Calculated properties

crystal & space group & system & method & remark & calculated Eg^dir [eV] & measured \\
\hline
Li₂TiF₆ & P4₂/mnm, No. 136 & -4.5% biaxial strain in the (001) plane, other dimensions held & HSE06 & - & 6.705 & - \\
SnGe₃Te₄ & Cm, No. 8 & - & LDA & - & 0.582 & - \\
RbCaInP2 & P-4m2 & +2.4% biaxial strain in the (001) plane & PBEsol & - & 0.791 & - \\
NaLaTi2O6 & I-42m & +2.4% biaxial strain in the (100) plane & HSE06 & - & 3.282 & - \\
Sc₂BN₃ & P3̄m1, No. 164 & - & PBE & doubtful: the gap is so narrow that the bands may be crossed or inverted & 1.592 & - \\
SnSi₅ & P2₁/m, No. 11 & -2% biaxial strain in the (001) plane & HSE03 & - & 0.355 & - \\
Y2CaS4 & Fd-3m & - & PW91 & - & 2.511 & - \\
Ga₃B₃N₅P & P6̄m2, No. 187 & on the lattice of Al3B3N5P & rev-vdW-DF2 & doubtful: the gap is so narrow that the bands may be crossed or inverted & 0.240 & - \\
Al4Te2SeS & P3m1 & - & GW (G0W0 from PBEsol) & - & 2.018 & - \\
MgSn5O6 & P4mm & - & HSE06@PBE & - & 2.111 & - \\
CuPt-ordered Ga₂PAs & - & - & PBE & - & 1.024 & GaP0.5As0.5 (alloy, F-43m): smallest direct gap = 2.04 eV (polycrystal, 1e+17 carriers per cm³, 300 K, electroreflectance) \\
NaCl-type CsBr & - & - & HSE06@PBE & - & 5.436 & CsBr (Pm-3m): band gap = 7.3 eV \\
Sn3GeSSe7 & - & sheet, +1% biaxial strain in its plane & PBE+D3(BJ) & - & 0.647 & - \\
Ba₃ZnP₂Se & P4/mmm, No. 123 & on the lattice of Ba3ZnP2S & PBE & - & 0.742 & - \\
Al₇PAs₆ & R3m, No. 160 & - & PBE & - & 1.857 & - \\
rocksalt CuBr & - & - & r²SCAN & - & 1.800 & CuBr (zincblende, F-43m): band gap = 3.1 eV (low-temperature data where available) \\